Calculated properties

compound, symmetry, case, theory, remark, direction-averaged hole mass m_h (harmonic mean) [m0]
CTe₂ (carbon ditelluride), Pbcn, -, rVV10, doubtful, 0.300
Ga4CO4, Cmc21, on the lattice of Al4CO4, r2SCAN meta-GGA, doubtful, 0.979